the sublimation In2(C7H13N2)2(Me)4(s) → In2(C7H13N2)2(Me)4(g) (C7H13N2 has SMILES CC(C)[N-]C1=NCCC1) (molecular crystal, space group P21/c, 2 formula units per primitive cell, hypothetical packing copied from the Al analogue) was studied in rev-vdW-DF2 (remark: this method missed its lab check on differences between like compounds; the real compound may be bridged, and far less volatile; this functional's sublimation energies depend on the pseudopotentials), where its ΔE_sub (static, no vibrations) equals 139.1 kJ mol⁻¹, its Δ_subH at 298 K (approximated by static Δ_subE − 2RT) equals 134.2 kJ mol⁻¹, its ΔE (crystal → unrelaxed gas-phase molecules) equals 143.9 kJ mol⁻¹ and its molecular relaxation energy (gas-phase minimum minus isolated molecule at its crystal geometry) equals -4.7 kJ mol⁻¹.
Within r2SCAN-D4//rev-vdW-DF2, solid Al(C7H19Si2)2(C5H11Si) (C7H19Si2 has SMILES C[Si](C)(C)[CH-][Si](C)(C)C, C5H11Si has SMILES [CH-]=C[Si](C)(C)C) (molecular crystal, SG P-1, 2 f.u./primitive cell) (remark: the same calculation in rev-vdW-DF2 missed its lab check on differences between like compounds) is found to have a ΔE_sub (static, no vibrations) of 117.3 kJ mol⁻¹, a Δ_subH at 298 K (approximated by static Δ_subE − 2RT) of 112.4 kJ mol⁻¹ and a change in D4 dispersion energy on sublimation (static, gas minus crystal) of 92.0 kJ mol⁻¹.
Within r2SCAN+rVV10//rev-vdW-DF2, solid Pt(C8H5F3NO)2 (C8H5F3NO has SMILES [O-]C(=Cc1ccccn1)C(F)(F)F) (molecular crystal, SG P-1, 2 f.u./primitive cell) (remark: the same calculation in rev-vdW-DF2 missed its lab check on differences between like compounds) is found to have a ΔE_sub (static, no vibrations) of 162.9 kJ mol⁻¹ and a Δ_subH at 298 K (approximated by static Δ_subE − 2RT) of 158.0 kJ mol⁻¹.
Within r2SCAN+rVV10//rev-vdW-DF2, the sublimation 1/2 Ga2(C4H7O2)2(Et)4(s) → GaC8H17O2(g) (C4H7O2 has SMILES CC(=O)C(C)[O-]) (ordered P-1 representation of a disordered molecular crystal, 2-formula-unit primitive cell, hypothetically packed as in the analogous Al compound) (remark: the same calculation in rev-vdW-DF2 missed its lab check on differences between like compounds) is found to have a ΔE_sub (static, no vibrations) of 126.5 kJ mol⁻¹ and a Δ_subH at 298 K (approximated by static Δ_subE − 2RT) of 121.6 kJ mol⁻¹.
solid Ru(C13H19)2 (C13H19 has SMILES C=C(C)[CH-]C1=CCC2CC1C2(C)C) (molecular crystal, space group P21, 2 formula units per primitive cell, hypothetical packing copied from the Fe analogue) was studied in rev-vdW-DF2 (remark: this method missed its lab check on differences between like compounds; this functional's sublimation energies depend on the pseudopotentials), where its ΔE_sub (static, no vibrations) equals 134.8 kJ mol⁻¹, its Δ_subH at 298 K (approximated by static Δ_subE − 2RT) equals 129.8 kJ mol⁻¹, its ΔE (crystal → unrelaxed gas-phase molecules) equals 138.3 kJ mol⁻¹ and its molecular relaxation energy (gas-phase minimum minus isolated molecule at its crystal geometry) equals -3.5 kJ mol⁻¹.
solid Sn(NO3)4 (molecular crystal, space group P21/c, 4 formula units per primitive cell) was studied in rev-vdW-DF2 (remark: this method missed its lab check on differences between like compounds; this functional's sublimation energies depend on the pseudopotentials), where its ΔE_sub (static, no vibrations) equals 82.2 kJ mol⁻¹, its heat of sublimation at 298 K equals 76.9 kJ mol⁻¹, its ΔE (crystal → unrelaxed gas-phase molecules) equals 85.1 kJ mol⁻¹ and its molecular relaxation energy (gas-phase minimum minus isolated molecule at its crystal geometry) equals -2.8 kJ mol⁻¹.
the sublimation Ga2(C7H8NO)2(Me)4(s) → Ga2(C7H8NO)2(Me)4(g) (C7H8NO has SMILES CC([O-])c1ccccn1) (molecular crystal, SG P2/c, 2 f.u./primitive cell) was studied in r2SCAN+rVV10//rev-vdW-DF2 (remark: the same calculation in rev-vdW-DF2 missed its lab check on differences between like compounds), where its ΔE_sub (static, no vibrations) equals 159.0 kJ mol⁻¹ and its Δ_subH at 298 K (approximated by static Δ_subE − 2RT) equals 154.1 kJ mol⁻¹.
the sublimation Mo2(O2CCF3)4(s) → Mo2(O2CCF3)4(g) (molecular crystal, space group P-1, 1 formula unit per primitive cell) was studied in r2SCAN+rVV10//rev-vdW-DF2 (remark: the same calculation in rev-vdW-DF2 missed its lab check on differences between like compounds), where its ΔE_sub (static, no vibrations) equals 168.0 kJ mol⁻¹ and its heat of sublimation at 298 K equals 161.5 kJ mol⁻¹.
solid Hf(C13H21)(Me)3 (C13H21 has SMILES CC(C)(C)c1cc[c-](C(C)(C)C)c1) (molecular crystal, SG P21/c, 4 f.u./primitive cell) was studied in PBE0-D4//rev-vdW-DF2 (remark: the same calculation in rev-vdW-DF2 missed its lab check on differences between like compounds), where its ΔE_sub (static, no vibrations) equals 80.7 kJ mol⁻¹, its Δ_subH at 298 K (approximated by static Δ_subE − 2RT) equals 75.7 kJ mol⁻¹ and its change in D4 dispersion energy on sublimation (static, gas minus crystal) equals 96.5 kJ mol⁻¹.
solid Mo(C15H22)(CO)3 (C15H22 has SMILES Cc1ccc2c(c1)C(C)(C)CCCC2C) (molecular crystal, space group P212121, 4 formula units per primitive cell, hypothetical packing copied from the Cr analogue) was studied in PBE0-D4//rev-vdW-DF2 (remark: the same calculation in rev-vdW-DF2 missed its lab check on differences between like compounds), where its ΔE_sub (static, no vibrations) equals 113.1 kJ mol⁻¹, its Δ_subH at 298 K (approximated by static Δ_subE − 2RT) equals 108.1 kJ mol⁻¹ and its change in D4 dispersion energy on sublimation (static, gas minus crystal) equals 111.7 kJ mol⁻¹.
solid Zr(C11H19O4)2(NEt2)2 (C11H19O4 has SMILES CC(C)(C)OC(=O)C=C([O-])OC(C)(C)C) (ordered P-1 representation of a disordered molecular crystal, 4-formula-unit primitive cell, hypothetically packed as in the analogous Hf compound) was studied in r2SCAN-D4//rev-vdW-DF2 (remark: the same calculation in rev-vdW-DF2 missed its lab check on differences between like compounds), where its ΔE_sub (static, no vibrations) equals 147.8 kJ mol⁻¹, its Δ_subH at 298 K (approximated by static Δ_subE − 2RT) equals 142.8 kJ mol⁻¹ and its change in D4 dispersion energy on sublimation (static, gas minus crystal) equals 103.4 kJ mol⁻¹.
solid In(iPr-guan)3 (molecular crystal, SG P-1, 2 f.u./primitive cell) was studied in PBE0-D4//rev-vdW-DF2 (remark: the same calculation in rev-vdW-DF2 missed its lab check on differences between like compounds), where its ΔE_sub (static, no vibrations) equals 120.0 kJ mol⁻¹, its heat of sublimation at 298 K equals 116.4 kJ mol⁻¹ and its change in D4 dispersion energy on sublimation (static, gas minus crystal) equals 153.0 kJ mol⁻¹.
Within r2SCAN+rVV10//rev-vdW-DF2, solid Ta(C5H10N)5 (C5H10N has SMILES C1CC[N-]CC1) (molecular crystal, space group P21/c, 4 formula units per primitive cell) (remark: the same calculation in rev-vdW-DF2 missed its lab check on differences between like compounds) is found to have a ΔE_sub (static, no vibrations) of 155.0 kJ mol⁻¹ and a Δ_subH at 298 K (approximated by static Δ_subE − 2RT) of 150.1 kJ mol⁻¹.
Within r2SCAN+rVV10//rev-vdW-DF2, solid In(acac)(Me)2 (molecular crystal, SG P-1, 2 f.u./primitive cell) (remark: the same calculation in rev-vdW-DF2 missed its lab check on differences between like compounds) is found to have a ΔE_sub (static, no vibrations) of 107.0 kJ mol⁻¹ and a heat of sublimation at 298 K of 100.7 kJ mol⁻¹.
Within r2SCAN-D4//rev-vdW-DF2, solid Sc(iPr-guan)3 (molecular crystal, SG P-1, 2 f.u./primitive cell) (remark: the same calculation in rev-vdW-DF2 missed its lab check on differences between like compounds) is found to have a ΔE_sub (static, no vibrations) of 132.7 kJ mol⁻¹, a heat of sublimation at 298 K of 129.4 kJ mol⁻¹ and a change in D4 dispersion energy on sublimation (static, gas minus crystal) of 98.4 kJ mol⁻¹.
the sublimation 1/2 Ga2(C2H7N2)2H4(s) → GaC2H9N2(g) (C2H7N2 has SMILES CN(C)[NH-]) (molecular crystal, space group Cc, 2 formula units per primitive cell) was studied in r2SCAN+rVV10//rev-vdW-DF2 (remark: the same calculation in rev-vdW-DF2 missed its lab check on differences between like compounds), where its ΔE_sub (static, no vibrations) equals 153.8 kJ mol⁻¹ and its heat of sublimation at 298 K equals 146.4 kJ mol⁻¹.
the sublimation 1/3 Al3(OMe)3Cl6(s) → AlCCl2H3O(g) (molecular crystal, space group P21/c, 4 formula units per primitive cell) was studied in r2SCAN+rVV10//rev-vdW-DF2 (remark: the same calculation in rev-vdW-DF2 missed its lab check on differences between like compounds), where its ΔE_sub (static, no vibrations) equals 212.8 kJ mol⁻¹ and its heat of sublimation at 298 K equals 206.4 kJ mol⁻¹.
solid Hf(C16H36N4P2)(Me)2 (C16H36N4P2 has SMILES CC(C)(C)[N-]P1N(C(C)(C)C)P([N-]C(C)(C)C)N1C(C)(C)C) (molecular crystal, space group P212121, 4 formula units per primitive cell, an ordered model of a disordered crystal) was studied in r2SCAN+rVV10//rev-vdW-DF2 (remark: the same calculation in rev-vdW-DF2 missed its lab check on differences between like compounds), where its ΔE_sub (static, no vibrations) equals 131.6 kJ mol⁻¹ and its Δ_subH at 298 K (approximated by static Δ_subE − 2RT) equals 126.6 kJ mol⁻¹.
Within rev-vdW-DF2, the sublimation Ga2(C7H10NO)2(Me)4(s) → Ga2(C7H10NO)2(Me)4(g) (C7H10NO has SMILES [O-]N=C1CC2CCC1C2) (molecular crystal, SG C2/c, 2 f.u./primitive cell) (remark: this method missed its lab check on differences between like compounds; this functional's sublimation energies depend on the pseudopotentials) is found to have a ΔE_sub (static, no vibrations) of 149.5 kJ mol⁻¹, a Δ_subH at 298 K (approximated by static Δ_subE − 2RT) of 144.6 kJ mol⁻¹, a ΔE (crystal → unrelaxed gas-phase molecules) of 155.8 kJ mol⁻¹ and a molecular relaxation energy (gas-phase minimum minus isolated molecule at its crystal geometry) of -6.2 kJ mol⁻¹.
Within r2SCAN-D4//rev-vdW-DF2, the sublimation 1/2 Ga2(NHtBu)2Cl4(s) → GaC4Cl2H10N(g) (molecular crystal, SG P21/c, 2 f.u./primitive cell) (remark: the same calculation in rev-vdW-DF2 missed its lab check on differences between like compounds) is found to have a ΔE_sub (static, no vibrations) of 182.5 kJ mol⁻¹ and a heat of sublimation at 298 K of 175.7 kJ mol⁻¹.
solid Al(C7H9N)Cl3 (C7H9N has SMILES Cc1cncc(C)c1) (hypothetical molecular crystal isostructural with its gallium counterpart, space group P-1, 2 formula units per primitive cell) was studied in r2SCAN-D4//rev-vdW-DF2 (remark: the same calculation in rev-vdW-DF2 missed its lab check on differences between like compounds), where its ΔE_sub (static, no vibrations) equals 115.6 kJ mol⁻¹, its heat of sublimation at 298 K equals 109.0 kJ mol⁻¹ and its change in D4 dispersion energy on sublimation (static, gas minus crystal) equals 53.0 kJ mol⁻¹.
Within PBE0-D4//rev-vdW-DF2, solid Zn(C10H20N3S2)2 (C10H20N3S2 has SMILES CCN(CC)C(=S)N=C([S-])N(CC)CC) (molecular crystal, SG P21/c, 4 f.u./primitive cell) (remark: the same calculation in rev-vdW-DF2 missed its lab check on differences between like compounds) is found to have a ΔE_sub (static, no vibrations) of 176.9 kJ mol⁻¹, a Δ_subH at 298 K (approximated by static Δ_subE − 2RT) of 171.9 kJ mol⁻¹ and a change in D4 dispersion energy on sublimation (static, gas minus crystal) of 181.8 kJ mol⁻¹.
solid In(C15H27P2) (C15H27P2 has SMILES CC(C)(C)c1pc(C(C)(C)C)c(C(C)(C)C)[p-]1) (type: molecular crystal, space group: P-1, Z (primitive): 2, model: ordered (actual crystal disordered)) was studied in r2SCAN+rVV10//rev-vdW-DF2 (remark: the same calculation in rev-vdW-DF2 missed its lab check on differences between like compounds), where its ΔE_sub (static, no vibrations) equals 125.2 kJ mol⁻¹ and its Δ_subH at 298 K (approximated by static Δ_subE − 2RT) equals 120.2 kJ mol⁻¹.
Within r2SCAN-D4//rev-vdW-DF2, the sublimation Cu4(C3H5O2)4(s) → Cu4(C3H5O2)4(g) (C3H5O2 has SMILES CCC(=O)[O-]) (type: molecular crystal, space group: P-1, Z (primitive): 2, model: ordered (actual crystal disordered)) (remark: the same calculation in rev-vdW-DF2 missed its lab check on differences between like compounds; the crystal's bond lengths may be wrong, to judge by measurements) is found to have a ΔE_sub (static, no vibrations) of 194.6 kJ mol⁻¹, a Δ_subH at 298 K (approximated by static Δ_subE − 2RT) of 189.7 kJ mol⁻¹ and a change in D4 dispersion energy on sublimation (static, gas minus crystal) of 104.7 kJ mol⁻¹.
solid Mo(C4H6F3O)4O (C4H6F3O has SMILES CC(C)([O-])C(F)(F)F) (molecular crystal, space group P-1, hypothetical packing copied from the W analogue) was studied in r2SCAN+rVV10//rev-vdW-DF2 (remark: the same calculation in rev-vdW-DF2 missed its lab check on differences between like compounds), where its ΔE_sub (static, no vibrations) equals 142.0 kJ mol⁻¹ and its heat of sublimation at 298 K equals 137.6 kJ mol⁻¹.
Within PBE0-D4//rev-vdW-DF2, solid Hf(C12H14NO)2(NMe2)2 (C12H14NO has SMILES CC([O-])=CC(C)=Nc1ccc(C)cc1) (molecular crystal, SG P21/c, 4 f.u./primitive cell) (remark: the same calculation in rev-vdW-DF2 missed its lab check on differences between like compounds) is found to have a ΔE_sub (static, no vibrations) of 139.7 kJ mol⁻¹, a Δ_subH at 298 K (approximated by static Δ_subE − 2RT) of 134.7 kJ mol⁻¹ and a change in D4 dispersion energy on sublimation (static, gas minus crystal) of 170.4 kJ mol⁻¹.
Within PBE0-D4//rev-vdW-DF2, solid Ti(C9H7)(NMe2)Cl2 (C9H7 has SMILES c1cc[c-]2cccc2c1) (molecular crystal, space group P212121, 4 formula units per primitive cell) (remark: the same calculation in rev-vdW-DF2 missed its lab check on differences between like compounds) is found to have a ΔE_sub (static, no vibrations) of 108.3 kJ mol⁻¹, a Δ_subH at 298 K (approximated by static Δ_subE − 2RT) of 103.3 kJ mol⁻¹ and a change in D4 dispersion energy on sublimation (static, gas minus crystal) of 102.3 kJ mol⁻¹.
Within r2SCAN-D4//rev-vdW-DF2, solid Ru(C5Me5)(C5H7N2) (C5H7N2 has SMILES Cc1cc(C)[n-]n1) (molecular crystal, P212121, Z = 4 (primitive cell)) (remark: the same calculation in rev-vdW-DF2 missed its lab check on differences between like compounds) is found to have a ΔE_sub (static, no vibrations) of 110.2 kJ mol⁻¹, a heat of sublimation at 298 K of 103.6 kJ mol⁻¹ and a change in D4 dispersion energy on sublimation (static, gas minus crystal) of 65.6 kJ mol⁻¹.
the sublimation Au2(C10H17N2)2(s) → Au2(C10H17N2)2(g) (C10H17N2 has SMILES CC1(C)CC2CC(C)(C)[N-]C2=N1) (Pbca molecular crystal, 4 f.u. per primitive cell) was studied in rev-vdW-DF2 (remark: this method missed its lab check on differences between like compounds; this functional's sublimation energies depend on the pseudopotentials), where its ΔE_sub (static, no vibrations) equals 160.4 kJ mol⁻¹, its Δ_subH at 298 K (approximated by static Δ_subE − 2RT) equals 155.4 kJ mol⁻¹, its ΔE (crystal → unrelaxed gas-phase molecules) equals 161.5 kJ mol⁻¹ and its molecular relaxation energy (gas-phase minimum minus isolated molecule at its crystal geometry) equals -1.1 kJ mol⁻¹.
solid Ta(NtBu)(NMe2)3 (ordered R-3 representation of a disordered molecular crystal, 2-formula-unit primitive cell, hypothetically packed as in the analogous Nb compound) was studied in r2SCAN-D4//rev-vdW-DF2 (remark: the same calculation in rev-vdW-DF2 missed its lab check on differences between like compounds), where its ΔE_sub (static, no vibrations) equals 91.5 kJ mol⁻¹, its heat of sublimation at 298 K equals 86.8 kJ mol⁻¹ and its change in D4 dispersion energy on sublimation (static, gas minus crystal) equals 57.9 kJ mol⁻¹.
Within PBE0-D4//rev-vdW-DF2, solid Al(hmds)(C7H13N)H2 (C7H13N has SMILES C1CN2CCC1CC2) (hypothetical molecular crystal isostructural with its gallium counterpart, space group P21/c, 4 formula units per primitive cell) (remark: the same calculation in rev-vdW-DF2 missed its lab check on differences between like compounds) is found to have a ΔE_sub (static, no vibrations) of 113.9 kJ mol⁻¹, a Δ_subH at 298 K (approximated by static Δ_subE − 2RT) of 109.0 kJ mol⁻¹ and a change in D4 dispersion energy on sublimation (static, gas minus crystal) of 118.8 kJ mol⁻¹.
1/2 Nb2I10(s) → NbI5(g) (molecular crystal, SG P-1, 1 f.u./primitive cell) was studied in PBE0-D4//rev-vdW-DF2 (remark: the same calculation in rev-vdW-DF2 missed its lab check on differences between like compounds), where its ΔE_sub (static, no vibrations) equals 148.1 kJ mol⁻¹ and its heat of sublimation at 298 K equals 143.2 kJ mol⁻¹.